First-principles data

Calculations on orthorhombic Pb3SnIn2Fe6 (Imm2) (at 9 GPa) with r2SCAN (remark: not the ground state) yield a magnetic moment of 1.1 μ_B/atom.
With r2SCAN, we obtain for tetragonal GaCuMg4 (I422) (+2.4% biaxial strain in the (110) plane) (remark: doubtful) an energy difference ΔE with respect to the unstrained lattice of 7.173 meV atom⁻¹.
With PBEsol, we obtain for trigonal Ga3Mn2 (P-3m1) a mean atomic volume of 14 Å³/atom.
With r2SCAN, we obtain for rhombohedral ordered TaSi1.5Ge1.5C (R3m) a mean atomic volume of 16 Å³/atom.
With LDA, we obtain for orthorhombic MgGeO3 (Pbca) (-0.75% biaxial strain in the (001) plane) a hole effective mass (harmonic mean over directions) of 5.984 m₀.
Calculations on tetragonal ordered MgTiIrIn0.5Al0.5 (P-4m2) (+0.5% biaxial strain in the (001) plane) with HSEsol yield a computed energy gap of 1.2 eV.
Calculations on hexagonal ordered SrAgP0.5Sb0.5 (P-6m2) (at 0.5 GPa) with MACE-MPA-0 (machine-learned potential) yield a mean atomic volume of 26 Å³/atom.
Calculations on trigonal CdSr3Sb2O9 (P-3m1) with PBEsol yield a mean atomic volume of 14 Å³/atom.
Calculations on Cu2GaAlO4 (P-3m1) (+1.6% biaxial strain in the (0001) plane) with PET-MAD-S 1.6 (machine-learned potential) yield a mean atomic volume of 11 Å³/atom.
With rigid-ion Morse (force field), we obtain for trigonal Ti2ZrSr3O9 (P-3m1) a C44 of 88.12 GPa, a Hill-averaged Poisson ratio of 0.270, a longitudinal sound speed in the polycrystalline material of 7.558 km/s, a transverse wave speed c_T in a polycrystalline solid of 4.241 km/s and a Debye characteristic temperature from elastic data of 600.8 K.
Calculations on tetragonal Ni2Nb5 (I4/mmm) with r2SCAN yield a mean atomic volume of 16 Å³/atom.
With PBEsol+D3, we obtain for Cu5Ge (R32) (+1.5% uniaxial strain along [11-20]) a computed energy gap of 0.0 eV.
Calculations on monoclinic PbGeSi4N8 (Pm) with GFN1-xTB (tight binding) yield a Debye characteristic temperature from elastic data of 504.0 K.
Calculations on orthorhombic Nb7C2N5 (Immm) with r2SCAN yield a mean atomic volume of 11 Å³/atom.
With r2SCAN, we obtain for Mg2Hf2Pt4SbAs3 (C2) a shortest Mg–neighbor distance in the first coordination shell of 2.663 Å and a d_max from Mg to its first coordination shell of 3.103 Å.
Calculations on rhombohedral Al4CuIr2 (R-3m) (+0.5% biaxial strain in the (0001) plane) with optB88-vdW yield a DOS within ~0.2 eV of E_F of 0.254 states/eV per atom.